Simulation summary

Ni8Si [I4/mmm] by DFT (r2SCAN) → transverse speed of sound in a polycrystal 3.363 km/s, elastic Debye temperature 511.9 K
Au4Cr3Pt [P2/m] by DFT (PBEsol) → transverse speed of sound in a polycrystal 1.790 km/s, elastic Debye temperature 240.7 K
CoTa [Cmcm] by DFT (r2SCAN) → transverse speed of sound in a polycrystal 2.656 km/s, elastic Debye temperature 366.9 K
Ag2CuFrTe2 [C2/m] by DFT (r2SCAN) (remark: doubtful: it relaxed to a cell whose proportions differ from the given one's by over 8%) → transverse speed of sound in a polycrystal 1.065 km/s, elastic Debye temperature 104.5 K
CuInSSe [C2], P1 site ordering, fraction of unlike pairs = 50% by PET-OMat-S (machine-learned potential) → transverse speed of sound in a polycrystal 1.978 km/s, elastic Debye temperature 230.4 K
Mn4FePtNi4 [P4mm] by DFT (PBEsol) → transverse speed of sound in a polycrystal 2.342 km/s, elastic Debye temperature 342.4 K
As3Cd2PSi2 [P1], P1 site ordering, fraction of unlike pairs = 58% by PET-OMat-S (machine-learned potential) → transverse speed of sound in a polycrystal 2.333 km/s, elastic Debye temperature 267.7 K
BFe5Si2 [I4/mcm] by DFT (r2SCAN) → transverse speed of sound in a polycrystal 3.968 km/s, elastic Debye temperature 600.2 K
AlAsInP [P3m1] by DFT (r2SCAN) → transverse speed of sound in a polycrystal 2.971 km/s, elastic Debye temperature 340.4 K
As2CoRh [Pmc21] by DFT (r2SCAN) → transverse speed of sound in a polycrystal 2.941 km/s, elastic Debye temperature 402.4 K
TaNbCN [Cm] by SevenNet-l3i5 (machine-learned potential) → transverse speed of sound in a polycrystal 3.079 km/s, elastic Debye temperature 459.6 K
FeMnNi2 [Pmm2] by MACE-MPA-0 (machine-learned potential) → transverse speed of sound in a polycrystal 3.361 km/s, elastic Debye temperature 490.5 K
HfNbSi2TaW [Ama2] by PET-MAD-S 1.6 (machine-learned potential) → transverse speed of sound in a polycrystal 2.940 km/s, elastic Debye temperature 385.1 K
Al4CoIr2Ni [P4mm] by hybrid DFT (HSE06) → transverse speed of sound in a polycrystal 3.600 km/s, elastic Debye temperature 510.4 K
CoAg2Cu [P4/mmm], on the lattice of CoPt2Cu by DFT (PBEsol) → transverse speed of sound in a polycrystal 2.331 km/s, elastic Debye temperature 331.6 K
Mn2STe [I-42d] by DFT (PBEsol) (remark: not the ground state) → transverse speed of sound in a polycrystal 1.645 km/s, elastic Debye temperature 188.1 K